Calculated properties

Ga₃CuAs₂Se₂ (P4̄m2), conduction electrons | r²SCAN+SOC (remark: The undoped crystal's own electrons and holes change the coefficient by 10 μV/K or more up to 10¹⁸ per cm³ at 600 K and up to 10¹⁹ at 900 K, and the second set's often at heavier doping and lower temperature too. Those values hang on the gap, and on giving electrons and holes the same relaxation time. r2SCAN usually makes a gap too narrow. HSE06 gives these bands a gap of 0.91 eV) | Seebeck coefficient (1e+18 cm⁻³ doping, 300 K) -141 uV/K | Seebeck coefficient (1e+19 cm⁻³ doping, 300 K) -50 uV/K | Seebeck coefficient (1e+20 cm⁻³ doping, 300 K) -47 uV/K